Computed values

BiH4Cl (P21/m)
functional: r2SCAN+rVV10 shifted to the HSE06 gap
direct absorption onset at α = 10 μm⁻¹: 2.51 eV
direct contribution to the absorption coefficient at 589 nm: 5.2 per μm

LuP3O9 (Cc), at 300 K
functional: r2SCAN
phonon frequency below which 90% of the heat is carried: 406 cm⁻¹

BaSrPt2Ga2 (P-3m1, trigonal)
functional: r2SCAN
electric field gradient Vzz at Pt: 23.4 ×10²¹ V/m²
Pt-site field-gradient asymmetry parameter: 0.00

orthorhombic Si2N2O(100) with a monoclinic Ta2O5(100) overlayer
functional: r2SCAN+rVV10
work of interfacial separation: 2.67 J/m2
interface dipole potential: -0.06 eV

Cu4Au4In (I4/m, tetragonal)
functional: r2SCAN
electric field gradient Vzz at Au: -4.82 ×10²¹ V/m²
Au-site field-gradient asymmetry parameter: 0.73

cubic ZnGa2O4(100) with a hexagonal Tc(10-10) overlayer
functional: r2SCAN+rVV10
remark: this method failed a lab check: work of separation
work of interfacial separation: 2.20 J/m2

CaScPt2Ga (I-4m2, tetragonal)
functional: r2SCAN
electric field gradient Vzz at Pt: -32.5 ×10²¹ V/m²
Pt-site field-gradient asymmetry parameter: 0.87

ZrOS (P213, cubic)
functional: r2SCAN
electron-polaron mass m_pol: 1.7 m_0

ScIrCuSi2 (I-4m2, tetragonal)
functional: r2SCAN
electric field gradient Vzz at Ir: -10.4 ×10²¹ V/m²
Ir-site field-gradient asymmetry parameter: 0.00

4H-AlN
functional: r2SCAN
hole polaron effective mass: 3.3 m_0

NiVTe (P-3m1, trigonal)
functional: r2SCAN
Curie–Weiss temperature: -415 K

SiO2(001) (P43212) with a hexagonal TiSe(10-10) overlayer
functional: r2SCAN+rVV10
remark: this method failed a lab check: work of separation
work of interfacial separation: 1.23 J/m2

BaCa2YPt (P4/mmm, tetragonal)
functional: r2SCAN
electric field gradient Vzz at Pt: 33.8 ×10²¹ V/m²
Pt-site field-gradient asymmetry parameter: 0.00

Nb6FeSn (Pm-3)
functional: r2SCAN+SOC
orbital moment μL of Nb for b-axis magnetisation: -0.006 μB
orbital moment μL of Fe for b-axis magnetisation: 0.059 μB
m_orb(Fe) for M ∥ c: 0.057 μB

Zr3NiIr2Ga2Al (Amm2, orthorhombic)
functional: r2SCAN
electric field gradient Vzz at Ir: 42.4 ×10²¹ V/m²
Ir-site field-gradient asymmetry parameter: 0.15

Mg3Pd12Au (P4/mmm), 197Au Mössbauer spectrum
functional: r2SCAN
Au quadrupole splitting: 0.08 mm/s

K2LiBO3 (C2, monoclinic)
functional: r2SCAN
rms vibrational amplitude of potassium along a single axis at T = 0 K: 0.063 Å
rms vibrational amplitude of lithium along a single axis at T = 0 K: 0.079 Å
rms vibrational amplitude of boron along a single axis at T = 0 K: 0.057 Å
rms vibrational amplitude of oxygen along a single axis at T = 0 K: 0.067 Å

Sc4IrAg3 (R-3m)
functional: r2SCAN
electric field gradient Vzz at Ir: 8.59 ×10²¹ V/m²
Ir-site field-gradient asymmetry parameter: 0.00
Ir NQCC (absolute value): 170 MHz
highest ν_NQR(Ir): 84.8 MHz

monoclinic AlNbO4 (C2/m), Nb vacancy, in the growth that favours it most
functional: r2SCAN with HSE06 band edges
formation energy with the Fermi level at midgap: 6.37 eV

rock-salt BaS (Fm-3m, cubic), N dopant on a S site
functional: r2SCAN+rVV10 with HSE06 band edges
remark: further charges may be stable
ε(+3/+2) − Ev: 0.63 eV
Ec − ε(+3/+2): 2.49 eV

Sc5Ru4Ir (P4/mmm)
functional: r2SCAN
electric field gradient Vzz at Ir: -1.96 ×10²¹ V/m²
Ir-site field-gradient asymmetry parameter: 0.00
Ir NQCC (absolute value): 38.7 MHz
highest ν_NQR(Ir): 19.3 MHz

Nb2FePt (P4/mmm, tetragonal)
functional: r2SCAN
electric field gradient Vzz at Pt: -4.91 ×10²¹ V/m²
Pt-site field-gradient asymmetry parameter: 0.00

Ag2HgGeTeS3 (Cm, monoclinic)
functional: r2SCAN+rVV10
root mean square displacement (RMSD) of S along the crystallographic a axis at 298 K: 0.136 Å
S rms displacement from equilibrium along b, ⟨u_b²⟩^(1/2), at 298 K: 0.142 Å
rms displacement of S along c at 298 K: 0.130 Å

Ca3In2As4 (Pnnm, orthorhombic), H in an interstitial position
functional: HSE06
ε(+1/-1) − Ev: 0.65 eV
Ec − ε(+1/-1): 0.23 eV

GeTeSe (P1, triclinic)
functional: r2SCAN+rVV10
root mean square displacement (RMSD) of Ge along the crystallographic a axis at 298 K: 0.112 Å
Ge rms displacement from equilibrium along b, ⟨u_b²⟩^(1/2), at 298 K: 0.120 Å
rms displacement of Ge along c at 298 K: 0.139 Å
root mean square displacement (RMSD) of Te along the crystallographic a axis at 298 K: 0.130 Å
Te rms displacement from equilibrium along b, ⟨u_b²⟩^(1/2), at 298 K: 0.140 Å
rms displacement of Te along c at 298 K: 0.136 Å

BaAuSF (Cmme, orthorhombic), Au-197 Moessbauer spectrometry
functional: r2SCAN
Au quadrupole splitting: -4.86 mm/s
electric field gradient Vzz at Au: -42.8 ×10²¹ V/m²
Au-site field-gradient asymmetry parameter: 0.66

NaCu2(SeO4)2(OH)2 (C2/m)
functional: r2SCAN
formation energy: -0.90 eV atom⁻¹

AuZn12Ga6 (R-3), 197Au Mössbauer spectrum
functional: r2SCAN
Au quadrupole splitting: 2.91 mm/s
electric field gradient Vzz at Au: 27.5 ×10²¹ V/m²
Au-site field-gradient asymmetry parameter: 0.00

orthorhombic La2TiO5, Cl dopant on an O site, Wyckoff site 4c, atomic coordinates 0.26, 0.25, 0.38
functional: HSE06
Ec − ε(0/-1): 0.90 eV

skutterudite Rh2Ge3Se3, H in an interstitial position
functional: HSE06
ε(+1/-1) − Ev: 0.22 eV
Ec − ε(+1/-1): 0.75 eV

Ba2NH (R-3m, rhombohedral), Fe dopant on a Ba site, under the most favorable growth conditions for the defect
functional: r2SCAN with HSE06 band edges
formation energy at the VBM for charge state +4: -3.10 eV
formation energy at the VBM for charge state +3: -2.17 eV
formation energy at the VBM for charge state +2: -0.31 eV
formation energy at the VBM for charge state +1: 0.20 eV

orthorhombic BaZn2As2, As on the Zn site, Wyckoff site 4c, atomic coordinates 0.05, 0.25, 0.62
functional: HSE06
ε(+1/0) − Ev: 0.28 eV
Ec − ε(+1/0): 0.50 eV
ε(0/-1) − Ev: 0.40 eV
Ec − ε(0/-1): 0.38 eV